DFT results

PtCo3Si4 in R3, no. 146 was studied in DFT-LDA (remark: doubtful: it includes the strain energy of another functional's geometry), where its energy of formation equals -0.65 eV per atom.
anatase-type SnO2 (+3% uniaxial strain along [001], other dimensions held) was studied in PBE+D3, where its energy relative to the unstrained cell equals 6.920 meV/atom and its uniaxial stress, positive in tension equals 5.485 GPa.